First-principles data

Q: What does DFT (r2SCAN) give for Y4Si5Ge (C2/m) (-1% uniaxial strain along [001])?
A: The DOS within ~0.2 eV of E$_{F}$ is 0.247 states/eV per atom, the strain energy is 0.658 meV per atom and the uniaxial stress (tension positive) is -1.270 GPa.

Q: What does SCAN give for orthorhombic Nb$_{2}$MoO$_{8}$ (Cmm2, no. 35) (biaxial ε$_{∥}$ = +2%, (001) plane)?
A: The m$_{e}$* is 2.51 m₀.

Task: estimate the DFT (PBEsol) result for tetragonal Mg$_{2}$ZrNi$_{4}$Ge (P4/mmm, no. 123).
Answer: lowest ω$_{opt}$(Γ) (< 0 if imaginary) 69.71 cm-1

Task: estimate the hybrid DFT (HSE06) result for alpha-niobium(IV) oxide.
Answer: lowest ω$_{opt}$(Γ) (< 0 if imaginary) 75.68 cm-1

Q: What does DFT (PBEsol) give for orthorhombic Fe$_{2}$Mn$_{3}$Pt$_{2}$Ni (Pmm2, no. 25) (biaxial ε$_{∥}$ = +3%, (001) plane)?
A: The volume per atom is 12.4 Å³/atom.

Q: What does LAK give for tetragonal CoPt$_{2}$Ni$_{3}$Si$_{6}$ (P4mm, no. 99) (+1% [110] uniaxial strain)?
A: The DOS within ~0.4 eV of E$_{F}$ is 0.230 states/eV per atom.

Task: estimate the r²SCAN-L result for PtCu (Pm-3m).
Answer: volume per atom 13.7 Å³/atom

Q: What does PET-OMAD-S (machine-learned potential) give for trigonal V$_{3}$WTi$_{2}$C$_{6}$ (P$\bar{3}$m1, no. 164)?
A: The elastic constant C$_{44}$ is 189.2 GPa, the Hill-averaged Poisson ratio is 0.251, the isotropic aggregate V$_{P}$ is 8.052 km/s, the speed of sound (shear waves, polycrystal) is 4.640 km/s and the Debye temperature from elastic constants is 728.0 K.

Task: estimate the PET-OMAD-S (machine-learned potential) result for cubic BaSrAgBi (F$\bar{4}$3m, no. 216).
Answer: E$_{f}$ -0.62 eV per atom

Q: What does DFT (r2SCAN) give for monoclinic KCl$_{2}$ (C2/m, no. 12)?
A: The calculated band-gap energy is 3.00 eV.

Q: What does DFT (r2SCAN) give for monoclinic Mg$_{2}$Pd$_{5}$Ag$_{3}$Au$_{2}$ (Cm, no. 8) (at p = 2.5 GPa)?
A: The largest Au–ligand distance in the first coordination shell is 2.846 Å and the ΔV/V$_{0}$ is -1.774 %.

Q: What does r²SCAN+SOC give for hexagonal calcium iridate (P6$_{3}$22, no. 182)?
A: The DOS within ~0.2 eV of E$_{F}$ is 0.347 states/eV per atom.

Task: estimate the DFT (r2SCAN) result for Ta3Cr5 (Cmmm).
Answer: DOS within ~0.2 eV of E$_{F}$ 0.707 states/eV per atom

Q: What does DFT (PBEsol) give for ErB2C (Pmma, #51)?
A: The volumetric mass density is 7.854 g/cm3, the mean nearest-neighbour distance is 1.716 Å, the unit-cell edge length a is 5.994 Å, the lattice parameter b is 3.458 Å, the c-axis length is 4.098 Å and the Er-site bond length averaged over the 16 nearest neighbours is 2.715 Å.

Task: estimate the DFT (r2SCAN) result for rhombohedral ZnSnSe (R3m, no. 160) (constrained to the HgSnSe lattice).
Answer: calculated band-gap energy 1.09 eV

Q: What does DFT-LDA give for tetragonal Co$_{3}$Cu$_{5}$ (P4/mmm, no. 123)?
A: The volume per atom is 10.6 Å³/atom.